With HISS + transition-state theory with a kT/h prefactor, we obtain for an undercoordinated C atom substituting for Si in the topmost layer and bonded only to three C near the boundary between SiO₂ and the polar faces of 4H-SiC (model 4) (0.9 Å into the 4H-SiC from interface 1, the Si face, (0001), of 4H-SiC against SiO2, total charge +1, reaction: C-H + H on an anion → bare C + H2) (remark: one path at one site in one model; the reactants have a lower arrangement; the same calculation in HSE06 missed its lab check) a decadic logarithm of the forward rate constant in 1/s, corrected for zero-point energy, at 125 °C of -12.1 and a decadic logarithm of the forward rate constant in 1/s, corrected for zero-point energy, at 400 °C of -1.7.